| Crystal | Symmetry | Case | Functional | DOS near E_F (about ±0.2 eV) [states/eV per atom] | Strain energy per atom [meV atom⁻¹] | Direction-averaged in-plane stress σ_ip (positive for tension) [GPa] |
|---|---|---|---|---|---|---|
| Zr₂VB₄ | Immm, No. 71 | +1.2% biaxial strain parallel to (001) | r2SCAN | 0.447 | 3.889 | 4.565 |